At the transition-state theory on optB88-vdW//r²SCAN+rVV10 level, H2O adsorbed on a full inhibitor layer of 3-hexyne (bound by hexyne + H* → C6H11*; 2.8 per nm²) on Cu2O(100) with bridging OH at an areal density of 5.6/nm², standing in for copper's native oxide (1.43 nm² cell) (remark: r2SCAN+rVV10 missed its lab check on layers' densities and losses) shows an Arrhenius Ea for molecular desorption at 250 °C of 0.43 eV, a log10 k_des (k_des in s⁻¹) for desorption of the intact molecule at 150 °C of 10.9, a log10 k_des (k_des in s⁻¹) for desorption of the intact molecule at 250 °C of 11.8, a log10 k_des (k_des in s⁻¹) for desorption of the intact molecule at 350 °C of 12.5 and a log10 k_des (k_des in s⁻¹) for desorption of the intact molecule at 450 °C of 12.9.
According to transition-state theory on ωB97M-V//r²SCAN+rVV10, MoO2Cl2 adsorbed on (0001)-oriented wurtzite ZnO with a hydroxyl-terminated surface carrying 5.6 bridged OH groups/nm² (1.08 nm² cell) (remark: not checked against measurements; includes a rearrangement of the surface; the polar slab has an unscreened field) has an Arrhenius Ea for molecular desorption at 250 °C of 3.43 eV, a log10 k_des (k_des in s⁻¹) for desorption of the intact molecule at 150 °C of -22.6, a log10 k_des (k_des in s⁻¹) for desorption of the intact molecule at 250 °C of -14.8, a log10 k_des (k_des in s⁻¹) for desorption of the intact molecule at 350 °C of -9.5 and a log10 k_des (k_des in s⁻¹) for desorption of the intact molecule at 450 °C of -5.7.
According to transition-state theory on r²SCAN+rVV10, bis(ethylcyclopentadienyl)ruthenium adsorbed on bare Mo(110) (1.12 nm² cell) (remark: the adsorbed molecule has a nearly broken bond) has an Arrhenius Ea for molecular desorption at 250 °C of 3.59 eV, a log10 of the frequency factor for molecular desorption in s⁻¹ at 250 °C of 18.8, a log10 k_des (k_des in s⁻¹) for desorption of the intact molecule at 150 °C of -24.0, a log10 k_des (k_des in s⁻¹) for desorption of the intact molecule at 250 °C of -15.8, a log10 k_des (k_des in s⁻¹) for desorption of the intact molecule at 350 °C of -10.3 and a log10 k_des (k_des in s⁻¹) for desorption of the intact molecule at 450 °C of -6.3.
According to transition-state theory on optB88-vdW//r²SCAN+rVV10, dichlorobis(cyclopentadienyl)hafnium adsorbed on a full inhibitor layer of aniline (bound by aniline + OH* → C6H6N* + H2O; 4.2 per nm²) on amorphous HfO2 with 6.7 OH per nm² (1.19 nm² cell) (remark: not checked against measurements; one patch of a glass that a learned potential made; with estimated vibrations) has an Arrhenius Ea for molecular desorption at 250 °C of 0.78 eV, a log10 k_des (k_des in s⁻¹) for desorption of the intact molecule at 150 °C of 8.3, a log10 k_des (k_des in s⁻¹) for desorption of the intact molecule at 250 °C of 10.1 and a log10 k_des (k_des in s⁻¹) for desorption of the intact molecule at 350 °C of 11.3.
At the transition-state theory on r²SCAN+rVV10 level, MoCl5 adsorbed on a full inhibitor layer of bis(dimethylamino)dimethylsilane (bound by SiMe2(NMe2)2 + H* → SiC4H12N* + C2H7N; 1.8 per nm²), less one molecule per cell, on amorphous Al2O3 with 7.2 OH per nm² (1.11 nm² cell) (remark: not checked against measurements; one patch of a glass that a learned potential made; the slab has a lower form; with estimated vibrations) shows an Arrhenius Ea for molecular desorption at 400 °C of 1.72 eV, a log10 of the frequency factor for molecular desorption in s⁻¹ at 400 °C of 17.9, a log10 k_des (k_des in s⁻¹) for desorption of the intact molecule at 250 °C of 1.4, a log10 k_des (k_des in s⁻¹) for desorption of the intact molecule at 400 °C of 5.1 and a log10 k_des (k_des in s⁻¹) for desorption of the intact molecule at 550 °C of 7.4.
At the transition-state theory on rev-vdW-DF2//r²SCAN+rVV10 level, (cyclopentadienyl)tris(dimethylamido)hafnium adsorbed on a full inhibitor layer of hexafluoroacetylacetone (enol) (bound by Hhfac → C5HO2F6* + ½ H2; 2.7 per nm²), less one molecule per cell, on clean copper (111) surface (1.48 nm² cell) (remark: not checked against measurements; the inhibitors move aside, over an unknown barrier; with estimated vibrations) shows an Arrhenius Ea for molecular desorption at 250 °C of 0.79 eV, a log10 k_des (k_des in s⁻¹) for desorption of the intact molecule at 150 °C of 9.6, a log10 k_des (k_des in s⁻¹) for desorption of the intact molecule at 250 °C of 11.5 and a log10 k_des (k_des in s⁻¹) for desorption of the intact molecule at 350 °C of 12.7.
According to transition-state theory on rev-vdW-DF2//r²SCAN+rVV10, MoO2Br2 adsorbed on a-Ta2O5 slab with 4.7 surface OH per nm² (1.27 nm² cell) (remark: not checked against measurements; includes a surface proton's move; one patch of a glass that a learned potential made; the slab has a lower form) has an Arrhenius Ea for molecular desorption at 250 °C of 1.25 eV, a log10 k_des (k_des in s⁻¹) for desorption of the intact molecule at 150 °C of 3.6, a log10 k_des (k_des in s⁻¹) for desorption of the intact molecule at 250 °C of 6.5, a log10 k_des (k_des in s⁻¹) for desorption of the intact molecule at 350 °C of 8.4 and a log10 k_des (k_des in s⁻¹) for desorption of the intact molecule at 450 °C of 9.8.
At the transition-state theory on r²SCAN+rVV10 level, MoF6 adsorbed on a full inhibitor layer of butanethiol (bound by BuSH → C4H9* + S* + ½ H2; 2.7 per nm²) on clean tungsten (110) surface (1.48 nm² cell) (remark: not checked against measurements; the inhibitors move aside, over an unknown barrier; with estimated vibrations) shows an Arrhenius Ea for molecular desorption at 400 °C of 2.18 eV, a log10 of the frequency factor for molecular desorption in s⁻¹ at 400 °C of 16.6, a log10 k_des (k_des in s⁻¹) for desorption of the intact molecule at 250 °C of -4.5, a log10 k_des (k_des in s⁻¹) for desorption of the intact molecule at 400 °C of 0.3 and a log10 k_des (k_des in s⁻¹) for desorption of the intact molecule at 550 °C of 3.2.
According to transition-state theory on ωB97M-V//r²SCAN+rVV10, tetrakis(dimethylamido)hafnium adsorbed on a full inhibitor layer of butyltrihydroxysilane (bound by Si(nBu)(OH)3 + NH2* → SiC4H11O3* + NH3; 3.4 per nm²), less one molecule per cell, on amorphous Si3N4 with 4.3 NH2 and 4.3 NH per nm² (1.16 nm² cell) (remark: not checked against measurements; one patch of a glass that a learned potential made; the reference layer relaxed to a lower form; the slab has a lower form; with estimated vibrations) has an Arrhenius Ea for molecular desorption at 250 °C of 1.25 eV, a log10 k_des (k_des in s⁻¹) for desorption of the intact molecule at 150 °C of 4.2, a log10 k_des (k_des in s⁻¹) for desorption of the intact molecule at 250 °C of 7.0 and a log10 k_des (k_des in s⁻¹) for desorption of the intact molecule at 350 °C of 9.0.
According to transition-state theory on optB88-vdW//r²SCAN+rVV10, (1-ethyl-1,4-cyclohexadiene)(ethylbenzene)ruthenium adsorbed on a full inhibitor layer of aniline (bound by aniline → C6H6N* + ½ H2; 1.9 per nm²) on clean ruthenium (0001) surface (1.57 nm² cell) (remark: not checked against measurements; with estimated vibrations) has an Arrhenius Ea for molecular desorption at 250 °C of 1.14 eV, a log10 k_des (k_des in s⁻¹) for desorption of the intact molecule at 150 °C of 5.5, a log10 k_des (k_des in s⁻¹) for desorption of the intact molecule at 250 °C of 8.1 and a log10 k_des (k_des in s⁻¹) for desorption of the intact molecule at 350 °C of 9.9.
According to transition-state theory on HSE06-D3(BJ)//r²SCAN+rVV10, HfCl4 adsorbed on a-Si2N2O with NH2, OH and NH surface densities of 1.7, 3.4 and 3.4 nm⁻² (1.18 nm² cell) (remark: not checked against measurements; includes a surface proton's move; one patch of a glass that a learned potential made; the slab has a lower form) has an Arrhenius Ea for molecular desorption at 250 °C of 1.94 eV, a log10 k_des (k_des in s⁻¹) for desorption of the intact molecule at 150 °C of -5.2, a log10 k_des (k_des in s⁻¹) for desorption of the intact molecule at 250 °C of -0.8, a log10 k_des (k_des in s⁻¹) for desorption of the intact molecule at 350 °C of 2.2 and a log10 k_des (k_des in s⁻¹) for desorption of the intact molecule at 450 °C of 4.3.
According to transition-state theory on optB88-vdW//r²SCAN+rVV10, MoO2Cl2 adsorbed on a full inhibitor layer of (3-aminopropyl)triethoxysilane (bound by APTES + H* → SiC7H18NO2* + C2H6O; 1.4 per nm²) on amorphous SiO2 with 4.1 OH per nm² (1.45 nm² cell) (remark: not checked against measurements; one patch of a glass that a learned potential made; the slab has a lower form; with estimated vibrations) has an Arrhenius Ea for molecular desorption at 400 °C of 0.93 eV, a log10 k_des (k_des in s⁻¹) for desorption of the intact molecule at 250 °C of 9.4, a log10 k_des (k_des in s⁻¹) for desorption of the intact molecule at 400 °C of 11.4 and a log10 k_des (k_des in s⁻¹) for desorption of the intact molecule at 550 °C of 12.7.
According to transition-state theory on optB88-vdW//r²SCAN+rVV10, MoCl5 adsorbed on a full inhibitor layer of 1,3-dimethylimidazol-2-ylidene (bound by IMe → C5H7N2* + ½ H2; 3.4 per nm²), less one molecule per cell, on pristine TiN(100) (1.78 nm² cell) (remark: not checked against measurements; its electronic state is in doubt; with estimated vibrations) has an Arrhenius Ea for molecular desorption at 400 °C of 5.24 eV, a log10 k_des (k_des in s⁻¹) for desorption of the intact molecule at 250 °C of -31.3, a log10 k_des (k_des in s⁻¹) for desorption of the intact molecule at 400 °C of -20.0 and a log10 k_des (k_des in s⁻¹) for desorption of the intact molecule at 550 °C of -12.8.
According to transition-state theory on HSE06-D3(BJ)//r²SCAN+rVV10, MoCl5 adsorbed on a full inhibitor layer of butylphosphonic acid (bound by BuPO3H2 + H* → PC4H10O3* + H2; 5.1 per nm²), less one molecule per cell, on Si(100)-(2×1) with two H per dimer, one on each dimer atom (1.18 nm² cell) (remark: not checked against measurements; its electronic state is in doubt; with estimated vibrations) has an Arrhenius Ea for molecular desorption at 400 °C of 0.52 eV, a log10 k_des (k_des in s⁻¹) for desorption of the intact molecule at 250 °C of 11.5 and a log10 k_des (k_des in s⁻¹) for desorption of the intact molecule at 400 °C of 12.7.
At the transition-state theory on HSE06-D3(BJ)//r²SCAN+rVV10 level, MoO2Cl2 adsorbed on a full inhibitor layer of 3-hexyne (bound by hexyne + H* → C6H11*; 2.7 per nm²), less one molecule per cell, on amorphous MoO3 slab with a surface OH density of 4.1 per nm², modeling the native oxide on molybdenum (1.46 nm² cell) (remark: not checked against measurements; one patch of a glass that a learned potential made; with estimated vibrations) shows an Arrhenius Ea for molecular desorption at 400 °C of 0.75 eV, a log10 k_des (k_des in s⁻¹) for desorption of the intact molecule at 250 °C of 10.8 and a log10 k_des (k_des in s⁻¹) for desorption of the intact molecule at 400 °C of 12.5.